DFT results

Calculations on a surface Hf atom (bonded to 5 O, and to 2 O of the adsorbate; 0.8 Å below the adsorbate-free surface's top heavy atom) beside reacted Si(OEt)4 (split into C6H15O3Si (on Hf and O) and C2H5O (on Hf)) on clean monoclinic HfO$_{2}$(001) surface (adsorbed at an areal density of 0.95/nm²) with HSE06 ΔSCF on r²SCAN+rVV10 geometries (remark: its lab check passed, but had no case like this; the surface is metastable, as it has a lower form; other products may be lower; less sure for a transition metal in a compound) yield a Hf 4f7/2 BE shift from the substrate signal of 0.24 eV.